H_i in a-In-Zn-O (In:Zn = 5:1), N = 174 atoms, sample 5
functional: HSE06 (relaxed in HSE06)
remark: a learned potential made the glass; not checked against measurements; the RPA puts such levels lower in energy
transition level below conduction band (+1/-1, between each charge's most stable site, counting only the hydride at -1): -1.23 eV
transition level below conduction band (+1/-1, between each charge's most stable site): -0.72 eV